[r²SCAN] PdTlF3 (Pm-3m), point defect V_Pd[0], 40-atom cell: density of electronic states g(E) within roughly 0.4 eV on either side of the Fermi level = 0.217 states/eV per atom